Calculated properties

When nitrogen trapped by the tungsten vacancy in WC [P-6m2, #187] (N environment: 5 W + 1 C, off-lattice host C) is calculated with DFT-r2SCAN, the shortest nitrogen-tungsten distance is 2.12 Å, the shortest nitrogen-carbon distance is 2.75 Å, the N offset from the closest perfect-lattice C position (a vacancy) is 0.11 Å and the distance from N to the nearest W vacancy is 2.3 Å.